Q: What does DFT-r2SCAN give for Ti2AuH2 in I4/mmm?
A: The ρ is 8.85 g cm⁻³, the decomposition energy (negative if stable) is 39 meV atom⁻¹ and the density of states at the Fermi energy is 0.54 per eV per atom.

Task: estimate the DFT-r2SCAN result for LiVFeSi in F-43m.
Answer: ρ 5.41 g cm⁻³, decomposition energy (negative if stable) 44 meV atom⁻¹ and atomisation energy per atom 4.22 eV per atom

Q: What does DFT-r2SCAN give for CoPtBe2 in I4/mmm, #139?
A: The ρ is 11.39 g cm⁻³, the decomposition energy (negative if stable) is 23 meV atom⁻¹, the atomisation energy per atom is 5.03 eV per atom and the density of states at the Fermi energy is 0.27 per eV per atom.

Q: What does DFT-r2SCAN give for rhombohedral Th2Fe7?
A: The ρ is 9.86 g cm⁻³, the decomposition energy (negative if stable) is 35 meV atom⁻¹, the atomisation energy per atom is 4.91 eV per atom and the density of states at the Fermi energy is 0.76 per eV per atom.

Q: What does DFT-PBE give for LaNi2O4 in I41/a, #88?
A: The ρ is 6.40 g cm⁻³, the decomposition energy (negative if stable) is -12 meV atom⁻¹, the atomisation energy per atom is 5.53 eV per atom and the density of states at the Fermi energy is 0.62 per eV per atom.

Q: What does r²SCAN+rVV10 give for AgRuF7 in P21, #4?
A: The ρ is 4.58 g cm⁻³ and the atomisation energy per atom is 3.55 eV per atom.

Q: What does DFT-r2SCAN give for ordered BeSe0.5S0.5 in P-4m2, #115?
A: The ρ is 3.40 g cm⁻³, the decomposition energy (negative if stable) is 16 meV atom⁻¹ and the atomisation energy per atom is 4.33 eV per atom.

Q: What does DFT-r2SCAN give for Ca2Ni12As7 in P-6, #174?
A: The ρ is 7.60 g cm⁻³, the decomposition energy (negative if stable) is 7 meV atom⁻¹, the atomisation energy per atom is 4.30 eV per atom and the density of states at the Fermi energy is 0.71 per eV per atom.

Task: estimate the r²SCAN+rVV10 result for InTaS3I in Pca21, #29.
Answer: ρ 5.16 g cm⁻³, decomposition energy (negative if stable) 47 meV atom⁻¹, atomisation energy per atom 4.52 eV per atom and density of states at the Fermi energy 0.30 per eV per atom

Q: What does r²SCAN+rVV10 give for CBr3F in Pnma, #62?
A: The ρ is 3.56 g cm⁻³, the decomposition energy (negative if stable) is 198 meV atom⁻¹ and the atomisation energy per atom is 2.92 eV per atom.

Task: estimate the r²SCAN+U result for K2NiO3 in Imma, #74.
Answer: ρ 3.63 g cm⁻³

Task: estimate the DFT-r2SCAN result for Hf9Re4As in P63/mmc.
Answer: ρ 14.61 g cm⁻³, decomposition energy (negative if stable) -36 meV atom⁻¹, atomisation energy per atom 6.91 eV per atom and density of states at the Fermi energy 0.64 per eV per atom